First-principles data

| Formula | Symmetry | Theory | Computed band gap [eV] |
|---|---|---|---|
| CSiO₄ | F4̄3m, #216 | HSEsol | 7.59 |